Computed values

Q: What does DFT (r2SCAN) give for a vacancy of N next to interstitial H in h-BN (space group P63/mmc) (at the measured lattice, charge 0) (remark: such values missed their lab check)?
A: The N 1s binding-energy shift from the defect-free crystal in the initial-state approximation (average of 2 atoms 2.3 Å from the defect center) is -0.17 eV, the N 1s binding-energy shift from the defect-free crystal in the initial-state approximation (average of 2 atoms 2.5 Å from the defect center) is 0.40 eV, the initial-state N 1s core-level binding energy shift relative to the pristine crystal for an atom 2.9 Å from the defect center is -0.02 eV, the initial-state N 1s core-level binding energy shift relative to the pristine crystal for an atom 3.0 Å from the defect center is -0.03 eV, the initial-state N 1s core-level binding energy shift relative to the pristine crystal for an atom 3.1 Å from the defect center is -0.11 eV and the N 1s binding-energy shift from the defect-free crystal in the initial-state approximation (average of 2 atoms 3.2 Å from the defect center) is -0.02 eV.

Task: estimate the DFT (r2SCAN) result for the F-S pair (F_N–S_N) in wurtzite gallium mononitride (charge +1) (remark: such values missed their lab check).
Answer: initial-state N 1s core-level binding energy shift relative to the pristine crystal for an atom 2.6 Å from the defect center 0.49 eV, initial-state N 1s core-level binding energy shift relative to the pristine crystal for an atom 2.7 Å from the defect center 0.54 eV, initial-state N 1s core-level binding energy shift relative to the pristine crystal for an atom 3.2 Å from the defect center 0.16 eV, initial-state N 1s core-level binding energy shift relative to the pristine crystal for an atom 3.4 Å from the defect center 0.30 eV, initial-state N 1s core-level binding energy shift relative to the pristine crystal for an atom 3.6 Å from the defect center 0.66 eV and initial-state N 1s core-level binding energy shift relative to the pristine crystal for an atom 4.1 Å from the defect center 0.43 eV

Task: estimate the DFT (r2SCAN) result for the Ca-Si pair (Ca_Al–Si_Al) in wurtzite aluminium nitride (space group P63mc, hexagonal) (charge 0) (remark: such values missed their lab check).
Answer: initial-state N 1s core-level binding energy shift relative to the pristine crystal for an atom 1.2 Å from the defect center -0.15 eV, initial-state N 1s core-level binding energy shift relative to the pristine crystal for an atom 2.3 Å from the defect center 0.89 eV, initial-state N 1s core-level binding energy shift relative to the pristine crystal for an atom 2.4 Å from the defect center 0.82 eV, initial-state N 1s BE shift vs. pristine bulk (one atom at 2.7 Å from the defect center, lower-valued of 2 distinct environments there) -1.03 eV, initial-state N 1s core-level shift (CLS, binding-energy scale) from pristine bulk for one atom in the shell 2.7 Å from the defect center, higher in value of the shell's 2 site classes -0.73 eV and initial-state N 1s core-level binding energy shift relative to the pristine crystal for an atom 3.2 Å from the defect center 0.69 eV